DFT results

Formula  Theory  Remark  Adsorption energy at the step's foot, from the free atom (negative if bound) [eV]
lone Ru adatom on stepped Re(0001) at the B step (triangular microfacet)  PBEsol  the same calculation in r2SCAN+rVV10 missed its lab check on metal adatoms  -7.439
lone Pt adatom on stepped Zr(0001) at the B step (triangular microfacet)  PBEsol  the same calculation in r2SCAN+rVV10 missed its lab check on metal adatoms  -8.178